Simulation summary

Within GFN1-xTB (tight binding), Ga4As3Bi in P-43m, #215 is found to have a lowest zone-centre optic mode frequency (negative when imaginary) of 41.40 cm^-1.
TiTa2N3 in P-62c, #190 was studied in LDA, where its average DOS within approximately ±0.4 eV of the Fermi level equals 0.268 states/eV per atom.
Within HLE17, Zn2SrO3 in Immm, #71 is found to have a computed band gap of 2.64 eV.
β-ZrSi in Cmcm, #63 (ε_biax = +1% in the (010) plane) was studied in HISS, where its computed band gap equals 0.00 eV. In the lab, unstrained ZrSi (B27, Pnma) shows a band gap of 0 eV (metallic, no gap).
SnMgPb2Se4 in P2/m, #10 (under uniaxial strain of +2.25% in the [010] direction) was studied in HSE06, where its computed direct gap E_g,dir equals 0.230 eV.
Within LDA, KCl2F in P4/mmm, #123 is found to have a hole effective mass m_h* harmonically averaged over directions of 1.786 mₑ, a C11 of 46.03 GPa, a C12 of 18.84 GPa, a C13 of 7.83 GPa and a C33 of 127.7 GPa.
Ag5Pd in P-62m (on the lattice of Ag5In) was studied in HSE06, where its computed band gap equals 0.00 eV.
Within PET-OMat-S (machine-learned potential), Rb2MnI5Br in I4mm is found to have an E_form of -1.03 eV/atom.
Within PBEsol, BiSrBaSbO6 in Cm, #8 is found to have an average electron effective mass of 0.40 mₑ.
TiSeTe in P-3m1, #164 was studied in r2SCAN+rVV10, where its average DOS within approximately ±0.2 eV of the Fermi level equals 0.402 states/eV per atom.
Within r2SCAN+D3(BJ)-ATM, ordered LiIn0.5Ga0.5Te2 in I-4, #82 is found to have a hole effective mass m_h* harmonically averaged over directions of 0.412 mₑ.
Hf2CSi in P63/mmc was studied in HSE06, where its average DOS within approximately ±0.2 eV of the Fermi level equals 0.255 states/eV per atom, its isotropic shear modulus μ (Hill approximation) equals 118.0 GPa, its isotropic Young's modulus in the Voigt–Reuss–Hill (VRH) scheme equals 288.1 GPa, its C11 equals 311.0 GPa, its C12 equals 77.41 GPa and its C13 equals 113.2 GPa.